Simulation summary

[RPBE] InLi₂Pd (F-43m), [111] axis strained uniaxially by -2%: density of states at the Fermi level = 0.387 states/eV per atom, mean Fermi speed = 8.642 10⁵ m/s, ΔE vs. the undeformed cell = 1.994 meV per atom, σ (uniaxial, tension positive) = -1.931 GPa